Calculated properties

PBE0-D3(BJ) run on gaseous Ni(tmeda)Cl2, tmeda: tetramethylethylenediamine finished: energy of the broken-symmetry singlet relative to the triplet = 69.0 kJ/mol
LAK on r2SCAN geometries run on amorphous In-Ga-Zn oxide (In:Ga:Zn = 3:1:2), O atom (bonded to 3 In and 1 Ga; to 2 In and 1 Ga without the defect; 3.51 Å from the defect) at an O vacancy (charge 0; the missing O was bonded to 1 In, 1 Ga and 2 Zn; nearest metals Ga at 1.7 Å, In at 1.9 Å, Zn at 2.4 Å, Zn at 2.9 Å and Zn at 2.9 Å) (remark: such values missed their lab check; a learned potential made the glass; includes a lasting rearrangement of the glass) finished: quadrupole coupling C_Q of ¹⁷O = -2.35 MHz
ωB97X-D3(BJ) run on gaseous RhOI, name: iodooxorhodium finished: harmonic wavenumber (mode 1 of 3 in ascending order) = 108 cm-1, harmonic wavenumber (mode 2 of 3 in ascending order) = 245 cm-1, harmonic wavenumber (mode 3 of 3 in ascending order) = 1006 cm-1
r2SCAN+rVV10 run on polar Pca2₁ Hf₀.₅Zr₀.₅O₂ containing Mg on 3.12% of cation sites together with compensating O-site vacancies on 1.56% of O sites, on a (111) polar-phase template at -3% epitaxial strain, in its own energetically favored orientation, one Zr₁₆Hf₁₅MgO₆₃ quasirandom configuration (remark: not checked against measurements) finished: shortest edge of the pseudocubic cell = 4.999 Å, middle edge of the pseudocubic cell = 5.028 Å, longest edge of the pseudocubic cell = 5.173 Å